Crystal	Case	Functional	Remark	Total electron-impact ionization cross section at 15 eV [Å²]	Total electron-impact ionization cross section at 20 eV [Å²]	Total electron-impact ionization cross section at 30 eV [Å²]	Total electron-impact ionization cross section at 50 eV [Å²]	Total electron-impact ionization cross section at 70 eV [Å²]	Total electron-impact ionization cross section at 100 eV [Å²]
gaseous BH2(OH)	name: hydroxyborane	binary-encounter-Bethe (BEB) theory on G0W0 levels//ωB97X-D3(BJ)	not checked against measurements	0.284	1.21	2.73	4.06	4.43	4.41
gaseous GaF3(CO)	name: carbonyltrifluorogallium	binary-encounter-Bethe (BEB) theory on G0W0 levels//ωB97X-D3(BJ)	not checked against measurements	0.0593	1.26	3.89	6.91	8.22	8.86